Calculations on the etch step (*Si)SiBr3 → *SiBr + SiBr2(g) (SiBr2 leaving; once the site has reacted with 2 HBr) on Si(100)-(2×1), with one H on each dimer atom (1.18 nm² cell) with r2SCAN+rVV10 (remark: may include the relief of strain in an etched pit) yield an outward surface dipole change per cell from before to after the step, with any gas-phase product removed of 0.09 e Å.